First-principles data

We ran PBEsol on bulk diffusion of Ru in Mo (remark: the same calculation in r2SCAN missed its lab check) and found that its migration energy of the Ru–vacancy pair on Mo sites is 1.13 eV.